When GeMnRhTi [F-43m, cubic] is calculated with DFT-HSE06 (remark: without LO-TO splitting), the highest zone-center phonon is 284 cm⁻¹. When AsS<sub>2</sub>Sc<sub>3</sub>Se<sub>4</sub> [Cm, monoclinic] (under uniaxial strain of +0.75% in the [010] direction) is calculated with HSE06+D3(BJ) (remark: without LO-TO splitting), the highest zone-center phonon is 342 cm⁻¹. We ran r2SCAN+D3(BJ) on PtSeTe [P-3m1, trigonal] (-2.25% uniaxial deformation along [1-100], cell otherwise fixed) (remark: without LO-TO splitting) and found that its highest zone-center phonon is 216 cm⁻¹. When Mg4Co [I4/m] is calculated with DFT-PBEsol (remark: without LO-TO splitting), the highest zone-center phonon is 297 cm⁻¹. We ran DFT-r2SCAN on Au<sub>2</sub>MgScSi<sub>2</sub> [P-6m2, hexagonal] (remark: without LO-TO splitting) and found that its highest zone-center phonon is 337 cm⁻¹. When CuSnY<sub>2</sub> [P4/mmm, tetragonal] (constrained to the Y<sub>2</sub>AgSn lattice) is calculated with PET-OMAD-S (machine-learned potential) (remark: without LO-TO splitting), the highest zone-center phonon is 181 cm⁻¹. We ran DFT-PBEsol on ordered Ga<sub>2.5</sub>Al<sub>0.5</sub>NP<sub>2</sub> [P3m1, trigonal] ((11-20) in-plane biaxial strain of +1.6%, no out-of-plane cell relaxation) (remark: without LO-TO splitting) and found that its highest zone-center phonon is 595 cm⁻¹. We ran Stillinger-Weber (force field) on Cd<sub>6</sub>S<sub>5</sub>Se [Pmm2, orthorhombic] (remark: without LO-TO splitting) and found that its highest zone-center phonon is 378 cm⁻¹. When Al<sub>4</sub>MgY [Immm, orthorhombic] is calculated with DFT-PBEsol (remark: without LO-TO splitting), the highest zone-center phonon is 339 cm⁻¹. When GaIn<sub>2</sub>Sb<sub>3</sub> [I-4m2, tetragonal] is calculated with DFT-PBEsol (remark: without LO-TO splitting), the highest zone-center phonon is 201 cm⁻¹. When CaO<sub>3</sub>Pb [C2/m, monoclinic] is calculated with MACE-MPA-0+D3(BJ) (machine-learned potential) (remark: without LO-TO splitting), the highest zone-center phonon is 579 cm⁻¹. When B<sub>2</sub>Re [R-3m, rhombohedral] ((10-10) plane strained biaxially by +0.8%) is calculated with DFT-PBEsol (remark: without LO-TO splitting), the highest zone-center phonon is 879 cm⁻¹.